Computed values

ZnPbCs$_{2}$Br$_{6}$ (space group Pmm2), at 1 GPa by PET-OMat-S (machine-learned potential) -> V/N 37 A^3/atom